Ag1 B2 F8 Rb1 (space group Amm2, #38) was studied in PET-MAD-S 1.6+D3(BJ) (machine-learned potential) (remark: doubtful: the cell and its end members may not have kept one structure), where its energy of mixing from RbBF4 and AgBF4 in the Cmcm structure equals 25.10 meV/atom.